First-principles data

formula, space group, case, method, WF [eV]
PScSr, -, "slab model of the (100) surface, about 10 Å thick (on the ordered crystal's own axes), with Sn for the outermost Sc", EV93, 2.8
(001)-oriented CuSi₄Zr₂ surface, Cmcm, 7.3 Å film, hybrid DFT (HSE06), 4.3
(101)-oriented AgAu₂Mg₂ surface, P4/mbm, 11.9 Å film, r2SCAN+SOC, 3.8
(100)-oriented InLa₆Zn surface, I4/mmm, 13.2 Å film, DFT-PBEsol, 3.1